formula	space group	method	result
Sr₄In₃Ga₄Al₃Ge₁₃	P4̄3n	DFT (r2SCAN)	net magnetization 0.0 μB per atom
spinel ZnIn2O4	Fd-3m	hybrid DFT (HSE06)	calculated minimum vertical gap between the valence and conduction bands 2.97 eV; bandgap calculated with spin–orbit coupling (SOC) 2.95 eV